Q: What does DFT-HSE06 give for the (O_{N} + P_{Si}) complex in β-Si3N4 (net charge -1, electron spin 1/2, host N site with 3 bonds to Si averaging 1.73 Å, symmetry close to C1) (remark: this charge is never the stable one)?
A: The total nitrogen spin population is 0.32 electrons, the total oxygen spin population is 0.00 electrons, the total phosphorus spin population is 0.58 electrons and the total silicon spin population is 0.11 electrons.